Relaxed structures from a DFT study of Mg on Si's site at the Si core of the Frank partial of vacancy type in SiC (P63mc)

They can include metastable forms and reference structures, such as a clean host or a free molecule. Learned potentials proposed many of the starting structures, and made any amorphous part.

The defect in the dipole's cell (C360MgSi359, charge -1, net moment 1 μB), relaxed in r2SCAN:
720
Lattice="15.9459 -19.0004 0.0069 16.0182 19.0004 0.1043 0 0 12.3107" pbc="T T T"
C 15.935 -9.073 0.032
Si 19.472 -8.438 0.046
C 14.195 -6.486 0.046
C 19.477 -6.551 0.063
Si 15.98 -5.931 0.06
Si 21.232 -5.872 0.069
C 16.027 -4.06 0.089
C 21.24 -4.012 0.083
C 10.71 -3.705 0.062
Si 17.79 -3.44 0.09
Si 12.548 -3.335 0.092
Si 22.976 -3.34 0.092
C 17.864 -1.566 0.116
C 23.074 -1.48 0.127
Si 16.126 -0.935 0.132
Si 21.307 -0.933 0.118
C 21.234 0.903 0.109
Si 19.514 1.549 0.119
C 8.988 2.865 0.116
C 24.69 3.143 0.11
C 14.291 3.411 0.144
C 19.489 3.421 0.11
Si 10.732 3.747 0.145
Si 21.252 3.982 0.098
Si 16.03 4.057 0.128
C 10.688 5.605 0.11
Si 7.116 5.747 0.065
C 16.009 5.93 0.107
Si 12.457 6.377 0.109
Si 17.771 6.57 0.099
C 7.127 7.655 0.064
C 12.468 8.255 0.093
C 17.769 8.462 0.085
Si 10.66 8.686 0.085
Si 15.992 9.078 0.086
C 10.664 10.568 0.069
C 12.69 -1.509 0.167
Si 10.98 -0.868 0.221
C 28.179 -0.393 0.189
C 16.119 0.93 0.155
Si 14.385 1.551 0.183
C 11.043 0.92 0.279
Si 24.333 1.364 0.302
Si 9.222 1.024 0.391
Si 6.354 0.231 1.226
C 8 -3.316 1.408
Si 4.46 -2.306 1.427
C 4.497 -0.358 1.355
C 16.785 -16.756 1.486
C 18.618 -14.201 1.527
C 13.233 -14.036 1.519
Si 15.029 -13.492 1.524
Si 20.405 -13.519 1.55
C 15.042 -11.569 1.548
C 9.729 -11.082 1.533
Si 13.286 -10.821 1.543
C 7.945 -8.382 1.508
Si 11.514 -8.144 1.543
C 6.168 -5.673 1.482
Si 7.972 -5.222 1.466
C 2.636 -2.905 1.459
Si 0.802 0.316 1.455
C 6.349 2.286 1.481
Si 2.661 2.875 1.479
C 20.402 -11.588 1.575
Si 18.607 -10.999 1.564
C 18.598 -9.098 1.58
C 13.266 -8.927 1.558
C 23.927 -8.745 1.603
Si 16.829 -8.458 1.576
Si 22.119 -8.307 1.595
C 16.843 -6.568 1.597
C 22.118 -6.441 1.606
C 11.52 -6.262 1.557
Si 18.608 -5.94 1.604
Si 13.339 -5.831 1.587
Si 23.871 -5.718 1.611
C 18.641 -4.067 1.625
C 13.397 -3.981 1.627
C 23.848 -3.906 1.617
Si 15.18 -3.418 1.633
Si 20.39 -3.409 1.628
Si 9.818 -3.009 1.604
Si 25.499 -2.976 1.606
C 29.137 -2.974 1.613
Si 24.218 -1.115 1.602
C 30.938 -0.315 1.59
C 25.336 0.418 1.566
Si 27.27 0.478 1.579
Si 22.188 1.524 1.597
C 27.374 2.515 1.601
Si 29.189 3.017 1.601
Si 8.036 3.308 1.629
C 22.088 3.376 1.642
Si 23.874 3.832 1.635
C 8.029 5.219 1.616
C 23.93 5.671 1.634
C 18.642 5.929 1.638
Si 25.754 6.022 1.628
Si 9.776 6.099 1.641
Si 15.125 6.537 1.644
Si 20.419 6.503 1.63
C 9.798 7.982 1.626
Si 7.983 8.376 1.605
C 15.123 8.422 1.628
C 20.42 8.388 1.619
Si 23.994 8.728 1.622
Si 13.329 8.944 1.628
Si 18.657 9.075 1.621
C 13.32 10.842 1.613
C 18.645 10.973 1.609
Si 11.511 11.307 1.605
Si 22.204 11.417 1.606
Si 16.861 11.63 1.609
C 11.498 13.224 1.596
C 16.848 13.549 1.596
Si 13.233 14.082 1.605
Si 18.643 14.172 1.586
Si 14.988 16.745 1.587
C 15.273 -1.553 1.671
C 20.468 -1.548 1.658
Si 13.547 -0.914 1.703
Si 18.719 -0.937 1.659
C 13.566 0.927 1.733
C 18.702 0.928 1.674
Si 16.962 1.563 1.686
C 11.678 3.322 1.694
C 16.896 3.439 1.666
Si 13.408 3.991 1.68
Si 18.645 4.053 1.653
C 13.371 5.841 1.651
C 9.95 -1.178 1.79
Si 11.827 1.508 1.792
C 8.765 -0.068 2.039
C 7.285 -0.56 2.609
Si 7.183 -2.509 2.902
Si 3.572 0.303 2.932
C 14.051 -16.695 3.036
Si 15.876 -16.103 3.033
Si 8.849 -7.845 3.046
C 8.834 -5.946 3.023
Si 5.316 -4.947 3.014
C 5.351 -3.003 2.975
C 1.737 -0.328 2.979
C 3.589 2.237 3.009
Si 5.403 2.908 3.03
C 15.915 -14.173 3.06
Si 17.712 -13.558 3.069
Si 12.384 -13.3 3.061
C 17.718 -11.638 3.097
C 12.383 -11.381 3.079
Si 15.942 -10.971 3.091
Si 21.264 -10.886 3.122
Si 10.638 -10.563 3.072
C 15.936 -9.073 3.109
C 21.253 -8.998 3.129
C 10.602 -8.671 3.078
Si 14.178 -8.365 3.103
Si 19.473 -8.436 3.124
Si 24.802 -8.042 3.146
C 14.195 -6.486 3.124
C 19.481 -6.548 3.141
C 24.806 -6.175 3.148
Si 15.981 -5.93 3.138
Si 21.238 -5.868 3.146
Si 10.662 -5.569 3.095
Si 26.528 -5.262 3.146
C 10.709 -3.705 3.139
C 26.499 -3.333 3.145
Si 28.185 -2.34 3.138
C 28.108 -0.278 3.148
Si 29.99 0.344 3.123
Si 24.614 1.236 3.134
Si 26.565 3.317 3.144
C 5.383 4.872 3.082
Si 7.117 5.747 3.143
C 7.128 7.654 3.142
C 10.667 10.564 3.147
C 21.305 10.848 3.146
Si 19.54 11.586 3.144
C 14.158 13.478 3.143
C 19.533 13.505 3.128
Si 15.937 14.181 3.135
C 15.92 16.107 3.124
Si 17.738 16.747 3.104
C 16.028 -4.059 3.166
C 21.254 -4.001 3.159
Si 17.791 -3.438 3.168
Si 12.547 -3.335 3.169
Si 22.998 -3.323 3.152
C 17.864 -1.565 3.194
C 12.688 -1.509 3.244
C 23.166 -1.424 3.153
Si 16.128 -0.935 3.209
Si 21.373 -0.908 3.177
C 16.128 0.93 3.228
C 21.344 0.925 3.199
Si 19.578 1.551 3.203
C 8.987 2.865 3.193
C 24.703 3.083 3.151
C 14.293 3.41 3.221
C 19.496 3.421 3.193
Si 10.732 3.747 3.222
Si 21.254 3.984 3.187
Si 16.032 4.056 3.204
C 26.6 5.249 3.161
C 10.688 5.605 3.187
C 21.277 5.85 3.174
C 16.01 5.929 3.184
Si 23.073 6.34 3.166
Si 12.457 6.375 3.187
Si 17.771 6.569 3.176
C 23.075 8.213 3.161
C 12.469 8.252 3.17
C 17.77 8.461 3.162
Si 10.662 8.683 3.163
Si 21.321 8.958 3.157
Si 15.993 9.076 3.164
C 15.979 10.975 3.15
Si 14.179 11.548 3.151
Si 10.978 -0.868 3.299
Si 14.391 1.551 3.258
C 11.041 0.92 3.356
Si 9.221 1.025 3.468
Si 6.356 0.231 4.304
C 4.502 -0.357 4.434
Si 7.972 -5.222 4.544
C 8 -3.316 4.486
C 2.639 -2.906 4.537
Si 4.463 -2.306 4.505
Si 0.801 0.318 4.53
C 16.788 -16.755 4.567
C 18.619 -14.201 4.605
C 13.236 -14.036 4.597
Si 15.033 -13.49 4.603
Si 20.405 -13.519 4.628
C 15.043 -11.569 4.626
C 9.731 -11.094 4.606
Si 18.607 -10.998 4.642
Si 13.285 -10.823 4.622
C 13.266 -8.928 4.635
C 7.947 -8.38 4.586
Si 11.515 -8.143 4.621
C 11.52 -6.26 4.634
C 6.168 -5.673 4.56
C 25.371 0.423 4.641
C 6.35 2.286 4.559
Si 2.664 2.875 4.558
C 20.402 -11.589 4.653
C 18.598 -9.097 4.657
C 23.926 -8.75 4.682
Si 16.83 -8.458 4.653
Si 22.12 -8.308 4.673
C 16.844 -6.567 4.674
C 22.119 -6.44 4.683
Si 18.611 -5.937 4.681
Si 13.339 -5.83 4.664
Si 23.87 -5.715 4.685
C 18.647 -4.062 4.7
C 13.396 -3.981 4.704
C 23.848 -3.896 4.689
Si 15.179 -3.417 4.709
Si 20.399 -3.4 4.699
Si 9.818 -3.01 4.682
Si 25.503 -2.977 4.687
C 29.126 -2.947 4.677
C 15.27 -1.553 4.745
C 20.496 -1.537 4.714
Si 24.242 -1.101 4.682
Si 18.736 -0.936 4.726
C 30.917 -0.314 4.66
Si 27.261 0.511 4.665
C 18.718 0.929 4.742
C 27.381 2.521 4.685
Si 29.198 3.023 4.685
Si 8.036 3.308 4.707
C 16.896 3.438 4.742
C 22.1 3.354 4.727
Si 23.884 3.797 4.696
Si 18.642 4.053 4.729
C 8.029 5.219 4.694
C 23.935 5.648 4.693
C 13.371 5.841 4.729
C 18.64 5.93 4.715
Si 25.758 6.003 4.702
Si 9.777 6.098 4.719
Si 15.126 6.536 4.721
Si 20.414 6.51 4.706
C 9.799 7.982 4.704
Si 7.983 8.373 4.684
C 15.124 8.42 4.706
C 20.416 8.392 4.697
Si 23.995 8.73 4.697
Si 13.33 8.94 4.706
Si 18.656 9.076 4.698
C 13.321 10.835 4.691
C 18.645 10.973 4.686
Si 11.514 11.3 4.686
Si 22.204 11.417 4.684
Si 16.862 11.629 4.686
C 11.501 13.215 4.68
C 16.85 13.548 4.673
Si 13.23 14.082 4.677
Si 18.644 14.171 4.664
Si 14.987 16.748 4.661
Si 13.545 -0.914 4.779
C 13.565 0.927 4.806
Si 22.233 1.498 4.806
Si 16.971 1.562 4.756
C 11.678 3.322 4.771
Si 13.409 3.99 4.756
C 9.95 -1.178 4.868
Si 11.827 1.508 4.868
C 8.765 -0.068 5.117
C 7.286 -0.56 5.687
Si 7.183 -2.509 5.981
Si 3.571 0.303 6.007
C 14.048 -16.696 6.116
Si 15.874 -16.103 6.114
C 15.914 -14.174 6.139
Si 17.711 -13.559 6.148
Si 12.383 -13.3 6.141
Si 10.638 -10.563 6.146
Si 8.849 -7.845 6.125
C 8.834 -5.946 6.101
Si 5.316 -4.947 6.092
C 5.351 -3.003 6.054
C 1.735 -0.328 6.053
Si 24.518 1.256 6.08
C 3.589 2.236 6.088
Si 5.403 2.908 6.109
C 17.717 -11.638 6.174
C 12.383 -11.381 6.157
Si 15.941 -10.971 6.17
Si 21.264 -10.886 6.2
C 15.935 -9.074 6.186
C 21.252 -8.998 6.206
C 10.602 -8.671 6.153
Si 14.178 -8.366 6.18
Si 19.473 -8.437 6.201
Si 24.802 -8.042 6.223
C 14.195 -6.486 6.201
C 19.48 -6.548 6.218
C 24.805 -6.175 6.222
Si 15.981 -5.93 6.215
Si 21.237 -5.868 6.222
Si 10.662 -5.569 6.173
Si 26.527 -5.262 6.227
C 16.027 -4.059 6.242
C 21.251 -4.001 6.233
C 10.709 -3.705 6.217
Si 17.79 -3.438 6.241
Si 12.548 -3.334 6.246
Si 22.994 -3.321 6.225
C 26.497 -3.334 6.227
Si 28.181 -2.34 6.216
C 23.155 -1.423 6.221
C 28.093 -0.278 6.187
Si 29.982 0.344 6.205
C 24.704 3.092 6.224
Si 26.557 3.316 6.236
C 5.383 4.872 6.16
C 26.601 5.25 6.237
Si 7.117 5.747 6.221
C 21.273 5.856 6.243
Si 23.072 6.339 6.229
C 7.128 7.654 6.221
C 23.075 8.212 6.232
C 12.469 8.252 6.248
C 17.77 8.461 6.24
Si 10.662 8.683 6.242
Si 21.321 8.958 6.234
Si 15.993 9.076 6.242
C 10.667 10.564 6.227
C 21.305 10.848 6.224
C 15.979 10.975 6.228
Si 14.179 11.547 6.226
Si 19.54 11.586 6.222
C 14.158 13.478 6.213
C 19.534 13.505 6.206
Si 15.936 14.181 6.209
C 15.919 16.106 6.195
Si 17.737 16.747 6.179
C 17.863 -1.565 6.257
C 12.688 -1.509 6.321
Si 16.126 -0.934 6.279
Si 21.357 -0.912 6.26
C 16.124 0.931 6.296
C 21.28 0.919 6.319
Si 14.388 1.551 6.33
Si 19.543 1.551 6.293
C 8.987 2.865 6.271
C 14.292 3.411 6.297
C 19.488 3.423 6.269
Si 10.732 3.747 6.3
Si 21.244 3.994 6.255
Si 16.031 4.057 6.28
C 10.688 5.605 6.265
C 16.01 5.929 6.262
Si 12.457 6.375 6.265
Si 17.771 6.57 6.253
Si 10.979 -0.868 6.376
C 11.042 0.92 6.433
Si 9.222 1.025 6.545
Si 6.355 0.231 7.382
C 4.498 -0.358 7.512
C 16.783 -16.757 7.646
C 6.168 -5.673 7.638
Si 7.972 -5.222 7.622
C 8.001 -3.316 7.564
C 2.636 -2.905 7.614
Si 4.46 -2.306 7.583
Si 0.797 0.316 7.604
C 6.35 2.286 7.638
Si 2.66 2.874 7.637
C 18.618 -14.202 7.683
C 13.23 -14.038 7.676
Si 15.027 -13.493 7.683
Si 20.404 -13.52 7.707
C 15.041 -11.57 7.704
C 20.402 -11.588 7.731
C 9.728 -11.083 7.679
Si 18.606 -10.999 7.719
Si 13.285 -10.822 7.7
C 18.598 -9.098 7.735
C 13.266 -8.927 7.712
Si 16.828 -8.458 7.731
C 7.945 -8.382 7.663
Si 22.119 -8.307 7.75
Si 11.514 -8.144 7.698
C 11.52 -6.262 7.712
Si 13.339 -5.831 7.742
C 29.134 -2.973 7.74
C 30.929 -0.317 7.727
C 25.267 0.442 7.714
Si 27.228 0.485 7.746
Si 13.232 14.082 7.749
Si 18.643 14.172 7.742
Si 14.985 16.744 7.733
C 23.926 -8.745 7.761
C 16.842 -6.569 7.751
C 22.118 -6.441 7.759
Si 18.607 -5.941 7.758
Si 23.87 -5.717 7.758
C 18.638 -4.068 7.776
C 13.396 -3.981 7.781
C 23.845 -3.904 7.758
Si 15.18 -3.417 7.786
Si 20.386 -3.412 7.772
Si 9.818 -3.009 7.76
Si 25.494 -2.972 7.766
C 15.273 -1.553 7.821
C 20.457 -1.554 7.775
Si 24.206 -1.113 7.76
Si 18.71 -0.938 7.796
C 18.675 0.928 7.82
Si 16.946 1.563 7.833
C 27.365 2.512 7.768
Si 29.182 3.014 7.769
Si 8.036 3.308 7.785
C 11.677 3.322 7.849
C 16.891 3.44 7.821
C 22.076 3.384 7.795
Si 23.869 3.827 7.751
Si 13.408 3.991 7.834
Si 18.638 4.056 7.808
C 8.029 5.219 7.772
C 23.927 5.668 7.759
C 13.371 5.841 7.807
C 18.64 5.931 7.794
Si 25.753 6.02 7.773
Si 9.776 6.099 7.797
Si 15.125 6.537 7.799
Si 20.416 6.506 7.786
C 9.798 7.982 7.782
Si 7.983 8.376 7.762
C 15.123 8.422 7.784
C 20.419 8.39 7.776
Si 23.994 8.728 7.773
Si 13.329 8.943 7.784
Si 18.657 9.076 7.776
C 13.32 10.841 7.769
C 18.645 10.973 7.764
Si 11.511 11.307 7.767
Si 22.204 11.417 7.762
Si 16.861 11.63 7.764
C 11.498 13.224 7.764
C 16.848 13.549 7.751
C 9.951 -1.178 7.946
Si 13.547 -0.914 7.855
C 13.565 0.928 7.882
Si 11.826 1.508 7.945
Si 22.128 1.535 7.891
C 8.765 -0.068 8.195
C 7.285 -0.56 8.765
Si 24.297 1.363 9.035
C 5.35 -3.003 9.131
Si 7.182 -2.509 9.058
C 28.151 -0.39 9.14
C 1.727 -0.329 9.132
Si 3.566 0.303 9.086
C 14.023 -16.707 9.197
Si 15.855 -16.111 9.194
C 15.91 -14.177 9.216
Si 17.707 -13.562 9.225
Si 12.375 -13.294 9.219
C 12.383 -11.375 9.235
Si 15.941 -10.971 9.247
Si 10.636 -10.565 9.225
C 10.601 -8.672 9.231
Si 8.848 -7.847 9.202
C 8.834 -5.947 9.178
Si 5.315 -4.947 9.169
C 3.587 2.236 9.165
Si 5.401 2.907 9.186
C 5.383 4.871 9.238
C 17.716 -11.639 9.251
Si 21.264 -10.884 9.279
C 15.935 -9.073 9.263
C 21.253 -8.994 9.286
Si 14.177 -8.365 9.257
Si 19.472 -8.438 9.28
Si 24.8 -8.032 9.304
C 19.477 -6.552 9.296
C 14.194 -6.486 9.278
C 24.802 -6.159 9.304
Si 15.979 -5.931 9.292
Si 21.232 -5.872 9.299
Si 10.662 -5.57 9.251
Si 26.522 -5.238 9.31
C 16.026 -4.06 9.32
C 21.238 -4.013 9.31
C 10.71 -3.705 9.295
Si 17.789 -3.44 9.32
Si 12.549 -3.334 9.324
Si 22.973 -3.338 9.286
C 26.488 -3.299 9.309
Si 28.194 -2.313 9.264
C 17.861 -1.567 9.34
C 23.069 -1.477 9.253
Si 21.3 -0.935 9.311
Si 29.943 0.312 9.263
C 8.988 2.865 9.349
C 24.684 3.136 9.271
C 19.484 3.422 9.349
Si 26.535 3.352 9.309
Si 21.246 3.988 9.34
C 26.588 5.28 9.299
C 10.688 5.605 9.343
Si 7.116 5.747 9.299
C 21.274 5.85 9.33
C 16.009 5.93 9.34
Si 23.075 6.33 9.313
Si 12.457 6.377 9.342
Si 17.77 6.571 9.331
C 7.127 7.655 9.298
C 23.076 8.207 9.313
C 12.468 8.254 9.326
C 17.769 8.462 9.318
Si 10.66 8.686 9.319
Si 21.322 8.956 9.313
Si 15.992 9.078 9.319
C 10.663 10.568 9.305
C 21.306 10.847 9.302
C 15.977 10.978 9.306
Si 14.177 11.554 9.305
Si 19.54 11.585 9.3
C 14.155 13.487 9.294
C 19.533 13.505 9.283
Si 15.934 14.184 9.288
C 15.915 16.108 9.274
Si 17.732 16.747 9.257
C 12.691 -1.509 9.399
Si 16.124 -0.934 9.36
C 16.112 0.931 9.378
C 21.206 0.901 9.37
Si 14.381 1.551 9.411
Si 19.494 1.551 9.365
C 14.29 3.411 9.376
Si 10.732 3.747 9.378
Si 16.028 4.058 9.359
Si 10.98 -0.868 9.454
C 11.043 0.92 9.511
Si 9.222 1.024 9.623
Si 6.354 0.231 10.459
C 8.001 -3.316 10.641
C 4.497 -0.358 10.589
C 16.779 -16.76 10.721
C 7.945 -8.383 10.741
C 6.167 -5.673 10.715
Si 7.972 -5.223 10.699
C 2.635 -2.905 10.692
Si 4.459 -2.306 10.66
Si 0.782 0.314 10.683
C 6.349 2.286 10.715
Si 2.657 2.873 10.713
C 18.616 -14.203 10.76
C 13.237 -14.022 10.753
Si 15.027 -13.487 10.759
Si 20.403 -13.52 10.784
C 15.045 -11.565 10.781
C 20.401 -11.589 10.808
C 9.726 -11.089 10.762
Si 18.605 -11 10.797
Si 13.287 -10.82 10.776
C 18.596 -9.099 10.812
C 13.266 -8.926 10.79
C 23.926 -8.744 10.837
Si 16.828 -8.459 10.808
Si 22.123 -8.298 10.828
Si 11.514 -8.144 10.776
C 16.841 -6.569 10.829
C 22.126 -6.424 10.838
C 11.52 -6.261 10.79
Si 18.606 -5.941 10.837
Si 13.339 -5.831 10.82
Si 23.88 -5.677 10.84
C 23.857 -3.836 10.843
Si 9.818 -3.009 10.837
Si 25.501 -2.853 10.842
C 29.122 -2.941 10.83
Si 23.936 -1.048 10.844
C 30.902 -0.322 10.811
Mg 27.248 0.517 10.83
C 23.936 0.781 10.837
C 27.309 2.685 10.843
Si 29.141 3.027 10.841
Si 23.882 3.787 10.849
C 8.029 5.219 10.849
Si 7.982 8.377 10.839
C 13.32 10.842 10.846
C 18.644 10.974 10.842
Si 11.512 11.31 10.841
Si 22.204 11.416 10.839
Si 16.861 11.632 10.842
C 11.499 13.226 10.834
C 16.848 13.55 10.829
Si 13.226 14.1 10.831
Si 18.642 14.172 10.819
Si 14.977 16.748 10.814
C 18.637 -4.068 10.856
C 13.397 -3.981 10.859
Si 15.18 -3.417 10.865
Si 20.387 -3.416 10.855
C 15.273 -1.553 10.902
C 20.464 -1.555 10.871
Si 13.547 -0.914 10.935
Si 18.71 -0.94 10.883
C 18.661 0.925 10.902
Si 22.099 1.453 10.882
Si 16.937 1.562 10.916
Si 8.036 3.308 10.862
C 11.678 3.322 10.927
C 22.099 3.314 10.871
C 16.888 3.439 10.899
Si 13.408 3.991 10.913
Si 18.635 4.057 10.886
C 23.926 5.641 10.852
C 13.371 5.842 10.885
C 18.639 5.932 10.872
Si 25.751 6.01 10.856
Si 9.776 6.099 10.874
Si 15.125 6.537 10.877
Si 20.415 6.509 10.864
C 9.797 7.983 10.86
C 15.123 8.422 10.861
C 20.418 8.391 10.853
Si 23.994 8.727 10.853
Si 13.329 8.945 10.861
Si 18.656 9.077 10.854
C 9.951 -1.178 11.023
C 13.565 0.928 10.965
Si 11.826 1.508 11.025
C 8.765 -0.068 11.272
C 7.285 -0.56 11.842
Si 7.182 -2.509 12.135
Si 5.315 -4.947 12.247
C 5.35 -3.003 12.208
C 1.727 -0.329 12.208
Si 3.566 0.303 12.162
C 3.587 2.236 12.241
C 14.027 -16.706 12.265
Si 15.858 -16.11 12.263
C 15.911 -14.176 12.292
Si 17.708 -13.561 12.303
Si 12.378 -13.292 12.294
C 17.717 -11.639 12.33
C 12.384 -11.374 12.312
Si 15.942 -10.97 12.325
Si 10.636 -10.565 12.303
C 10.601 -8.672 12.309
Si 14.178 -8.365 12.335
Si 8.848 -7.846 12.279
C 8.834 -5.947 12.256
Si 10.662 -5.57 12.328
Si 5.402 2.907 12.263
C 5.383 4.871 12.314
Si 17.732 16.748 12.335
Si 21.264 -10.884 12.354
C 21.253 -8.994 12.36
Si 24.8 -8.032 12.375
C 24.803 -6.159 12.375
Si 26.523 -5.238 12.372
C 26.492 -3.298 12.37
Si 28.202 -2.314 12.397
Si 29.957 0.31 12.373
Si 26.542 3.357 12.381
C 26.59 5.283 12.41
C 21.277 5.845 12.397
Si 23.076 6.33 12.394
C 23.076 8.207 12.392
Si 21.323 8.956 12.39
C 21.306 10.847 12.38
C 15.977 10.978 12.383
Si 14.178 11.554 12.382
Si 19.54 11.585 12.378
C 14.155 13.487 12.371
C 19.533 13.505 12.361
Si 15.934 14.185 12.366
C 15.915 16.108 12.353
